Formula & Space group & Theory & Remark & Highest phonon wavenumber at q = 0 (without LO–TO splitting) [cm⁻¹] \\
\hline
Bi2IrCoO6 & P4mm & MACE-MPA-0 (machine-learned potential) & doubtful: it relaxed to a cell whose proportions differ from the given one's by over 8%; without LO-TO splitting & 653 \\